First-principles data

Ir2SOCl2 (space group Pm) / rVV10 / largest normal-mode wavenumber at the simulation cell's Brillouin-zone center: 499.5 cm^-1
In2SnS (space group I-42d) / DFT-LDA / largest normal-mode wavenumber at the simulation cell's Brillouin-zone center: 238.5 cm^-1
Sr8N4Se (space group F-43m) / DFT (PBEsol) / largest normal-mode wavenumber at the simulation cell's Brillouin-zone center: 407.1 cm^-1 / VRH Poisson's ratio: 0.420
Li2V2Se5S (space group P1) / hybrid DFT (HSE06) / largest normal-mode wavenumber at the simulation cell's Brillouin-zone center: 569.8 cm^-1 / mixing enthalpy with respect to Cm LiVSe3 and Cm LiVS3: 3.719 meV/atom
Cd6TeS4Se (space group Cm) / DFT (PBEsol) / largest normal-mode wavenumber at the simulation cell's Brillouin-zone center: 285.8 cm^-1 / mixing enthalpy with respect to P31m Cd6S5Se and P31m Cd6Te5Se: 8.089 meV/atom
MnFeAuC (space group P2/m) / hybrid DFT (HSE06) (remark: doubtful) / largest normal-mode wavenumber at the simulation cell's Brillouin-zone center: 551.3 cm^-1
MgHgTe2 (space group P-4m2) / PET-OMat-S (machine-learned potential) / largest normal-mode wavenumber at the simulation cell's Brillouin-zone center: 241.5 cm^-1 / mixing enthalpy with respect to F-43m HgTe and F-43m MgTe: 9.940 meV/atom
Nb2CN (space group Imm2) / MACE-MPA-0 (machine-learned potential) / largest normal-mode wavenumber at the simulation cell's Brillouin-zone center: 551.9 cm^-1 / mixing enthalpy with respect to P-6m2 NbN and P-6m2 NbC: 56.55 meV/atom
VCl2 (space group C2/m), +4.5% shear strain between [010] and [001] / PET-OMat-S+D3(BJ) (machine-learned potential) (remark: doubtful: it relaxed to a cell whose proportions differ from the given one's by over 8%) / largest normal-mode wavenumber at the simulation cell's Brillouin-zone center: 291.0 cm^-1 / strain-induced change in total energy: 0.958 meV/atom / shearing stress (τ): 0.349 GPa
CsRbCd2P2 (space group P4mm) / DFT (r2SCAN) / largest normal-mode wavenumber at the simulation cell's Brillouin-zone center: 245.3 cm^-1
Be3CdS4 (space group P-43m) / DFT (PBEsol) / largest normal-mode wavenumber at the simulation cell's Brillouin-zone center: 563.9 cm^-1 / mixing enthalpy with respect to F-43m CdS and F-43m BeS: 98.84 meV/atom
TaNbO2I4 (space group Cm) / MACE-MPA-0+D3(BJ) (machine-learned potential) / largest normal-mode wavenumber at the simulation cell's Brillouin-zone center: 327.0 cm^-1
Zn2AlIn3O8 (space group R-3m) / r2SCAN+D4 / largest normal-mode wavenumber at the simulation cell's Brillouin-zone center: 641.8 cm^-1 / mixing enthalpy with respect to Fd-3m ZnAl2O4 and Fd-3m ZnIn2O4: 54.09 meV/atom
Cu3Au-type Cu3Pt / MACE-MPA-0 (machine-learned potential) / largest normal-mode wavenumber at the simulation cell's Brillouin-zone center: 228.4 cm^-1
HgMg2S3 (space group Cm) / hybrid DFT (HSE06) / largest normal-mode wavenumber at the simulation cell's Brillouin-zone center: 364.1 cm^-1
Rb4PdPtSe4 (space group C2/m) / DFT (r2SCAN) / largest normal-mode wavenumber at the simulation cell's Brillouin-zone center: 229.1 cm^-1 / mixing enthalpy with respect to Immm Rb2PdSe2 and Immm Rb2PtSe2: 1.746 meV/atom
BeCu2SnS4 (space group I-4) / DFT (PBEsol) / largest normal-mode wavenumber at the simulation cell's Brillouin-zone center: 519.9 cm^-1
MgCdZn3SSe4 (space group Cm) / hybrid DFT (HSE06) / largest normal-mode wavenumber at the simulation cell's Brillouin-zone center: 314.4 cm^-1 / mixing enthalpy with respect to Cm Mg2Zn3SSe4 and Cm Cd2Zn3SSe4: 5.606 meV/atom
Ag2Zn2In2Se5S (space group P1) / DFT (r2SCAN) / largest normal-mode wavenumber at the simulation cell's Brillouin-zone center: 299.9 cm^-1 / mixing enthalpy with respect to Cm AgZnInS3 and Cm AgZnInSe3: 3.511 meV/atom
ZrPdAl (space group Imma) / EAM (force field) / largest normal-mode wavenumber at the simulation cell's Brillouin-zone center: 383.0 cm^-1
As3PTe6 (space group Pm) / rVV10 (remark: doubtful: the cells may differ in a second way, such as a distortion that only some of them made, so their differences needn't come from the stated change) / largest normal-mode wavenumber at the simulation cell's Brillouin-zone center: 245.9 cm^-1
Sr4Pd4Sb3As (space group Imm2) / DFT (r2SCAN) / largest normal-mode wavenumber at the simulation cell's Brillouin-zone center: 213.8 cm^-1 / mixing enthalpy with respect to P63/mmc SrPdSb and P63/mmc SrPdAs: 8.488 meV/atom
Cs2SnBr3ClI2 (space group Fmm2) / DFT (r2SCAN) / largest normal-mode wavenumber at the simulation cell's Brillouin-zone center: 264.0 cm^-1 / mixing enthalpy with respect to I4/mmm Cs2SnBr4I2 and I4/mmm Cs2SnCl4I2: 1.775 meV/atom
Ba4SnSiS8 (space group Pm) / PET-OMat-S (machine-learned potential) / largest normal-mode wavenumber at the simulation cell's Brillouin-zone center: 498.4 cm^-1